Simulation summary

* interstitial H near the interface of amorphous Al2O3 on amorphous SiO2, 0.7 Å into the amorphous SiO2 from interface 1, bonded to 1 O at charge +1, bonded to 2 Al at charge -1: HSE06 (remark: one site in one model; a metastable level; its depth differs with its charge; this method missed its lab check; includes rebonding) Franck–Condon (vertical) transition level from charge 0 to -1, above E_v of a-Al2O3 5.20 eV, Franck-Condon relaxation energy in charge state -1 after the vertical transition from 0 3.16 eV, ΔQ (0/-1) 11.8 amu^½ Å